First-principles data

Sc$_6$Zr$_2$S$_9$ [P-31m]
functional: r2SCAN+rVV10
mean voltage with Li down to 0.05 V: 0.23 V
capacity for Li down to 0.05 V: 651 mAh/g
change of volume with Li down to 0.05 V: 94 %

InTi2S4 [Fd-3m], metal: Li, role: anode
functional: DFT (r2SCAN)
mean voltage with Li down to 0.05 V: 0.80 V
capacity for Li down to 0.05 V: 976 mAh/g
change of volume with Li down to 0.05 V: 119 %